First-principles data

According to DFT (PBE), the (11-20) trigonal GaAlNAs surface in P3m1 (thickness t = 5.3 Å) (remark: doubtful: it includes the strain energy of another functional's geometry) has a specific surface energy of 0.39 J m⁻². At the DFT (PBEsol) level, the (11-20) surface of NaSbTe2 in P3m1 (10.4 Å film) (remark: doubtful: the cells may differ in a second way, such as a distortion that only some of them made, so their differences needn't come from the stated change) shows a specific surface energy of 0.09 J m⁻². According to DFT (PBEsol), the (010) monoclinic Pb2Bi2Te5 surface in Cm (thickness t = 12.7 Å) has a specific surface energy of 0.19 J m⁻². At the RPBE level, the (100) orthorhombic HfWO4 surface in Cmmm (thickness t = 10.2 Å) shows a specific surface energy of 0.81 J m⁻². At the DFT (r2SCAN) level, the (11-20) trigonal Ge5Si2C surface in P3m1 (thickness t = 3.8 Å) (remark: doubtful: it includes the strain energy of another functional's geometry) shows a specific surface energy of 0.55 J m⁻². According to DFT (PBEsol), the (11-20) O3-type NaCrS2 surface (thickness t = 3.5 Å) has a specific surface energy of 0.61 J m⁻². According to SevenNet-l3i5 (machine-learned potential), the (111) Cu3Au-type VPt3 surface (thickness t = 9.0 Å) has a specific surface energy of 1.47 J m⁻². According to DFT (PBEsol), the (100) tetragonal Ga2Ta3 surface in P4/mbm (thickness t = 13.7 Å) has a specific surface energy of 2.96 J m⁻². According to DFT (LDA), the (110) tetragonal GeSe2 surface in I-42d (thickness t = 10.7 Å) (remark: doubtful: it includes the strain energy of another functional's geometry) has a specific surface energy of 0.62 J m⁻². At the vdW-DF-cx level, the (11-20) rhombohedral CdHgAsI surface in R3m (thickness t = 6.7 Å) (remark: doubtful: it includes the strain energy of another functional's geometry) shows a specific surface energy of 0.30 J m⁻². According to DFT (PBEsol), the (001) surface of V4GaS8 in F-43m (14.4 Å film) has a specific surface energy of 0.38 J m⁻². According to DFT (r2SCAN), the (010) monoclinic Be2CdZnTe3Se surface in Cm (thickness t = 10.3 Å) (remark: doubtful: it includes the strain energy of another functional's geometry) has a specific surface energy of 0.34 J m⁻². According to PET-MAD-S 1.6+D3(BJ) (machine-learned potential), the (110) monoclinic Na3Li3Cl4I2 surface in P2/m (thickness t = 10.4 Å) has a specific surface energy of 0.44 J m⁻². At the DFT (LDA) level, the (0001) delta-Pd2Al3 surface in P-3m1 (thickness t = 20.9 Å) (remark: doubtful: it includes the strain energy of another functional's geometry) shows a specific surface energy of 1.62 J m⁻². According to PET-MAD-S 1.6 (machine-learned potential), the (100) orthorhombic IrSbS surface in Pmn2_1 (thickness t = 9.6 Å) has a specific surface energy of 1.58 J m⁻². According to DFT (PBE), the (001) monoclinic RuPtGeSi surface in P2_1 (thickness t = 4.9 Å) has a specific surface energy of 1.40 J m⁻².